Computed values

crystal  system  functional  remark  log10 of the uptake rate on Ru(0001) over that on HfO2 (150 °C)  log10 of the uptake rate on Ru(0001) over that on HfO2 (250 °C)  log10 of the uptake rate on Ru(0001) over that on HfO2 (350 °C)
clean ruthenium (0001) versus OH-terminated amorphous HfO2 (6.7 OH/nm²)  initial uptake of tetrakis(tert-butoxo)hafnium after the inhibitor bis(dimethylamino)dimethylsilane (100 Pa; a layer with a one-molecule gap in each cell wherever it stays), gas-phase precursor at a pressure of 10 Pa  transition-state theory on r2SCAN+rVV10 (no better than guessing on published processes)  this method missed its lab check on sticking probabilities; first steps on ideal surfaces, not a film's selectivity; one patch of a glass that a learned potential made; this approach missed its lab check on selectivity; uptake on HfO2 is rough; uptake on Ru(0001) may be too high  -0.2  -0.6  -0.2